First-principles data

Task: estimate the DFT (LDA) result for rhombohedral Be3Ba3As2PH3 (R3).
Answer: enthalpy of formation -0.77 eV atom⁻¹

Task: estimate the PET-OMat-S (machine-learned potential) result for tetragonal Ca2Rb2PAs (P4mm).
Answer: enthalpy of formation -0.81 eV atom⁻¹

Task: estimate the DFT-HSE06 result for tetragonal GaMg2 (P4/nmm) (remark: doubtful: it includes the strain energy of another functional's geometry).
Answer: enthalpy of formation -0.09 eV atom⁻¹
Measurements on GaMg2 (P-62c) find a formation enthalpy of -35.1 kJ/mol (referred to solid Mg and solid Ga).

Q: What does r2SCAN+rVV10 give for Pb2SiGe3 (P3m1) (remark: doubtful: it includes the strain energy of another functional's geometry)?
A: The enthalpy of formation is 0.28 eV atom⁻¹.

Q: What does vdW-DF-cx give for orthorhombic Ti2Si3 (Fdd2) (remark: doubtful: it includes the strain energy of another functional's geometry)?
A: The enthalpy of formation is -0.56 eV atom⁻¹.

Q: What does DFT-PBEsol give for Mn2CoIn (P4mm) (remark: doubtful)?
A: The enthalpy of formation is 0.11 eV atom⁻¹.

Task: estimate the DFT-r2SCAN result for cubic InPdTiMg (F-43m).
Answer: enthalpy of formation -0.36 eV atom⁻¹

Task: estimate the SevenNet-l3i5 (machine-learned potential) result for rhombohedral Zn2Pb2CdSe5 (R3m).
Answer: enthalpy of formation -0.54 eV atom⁻¹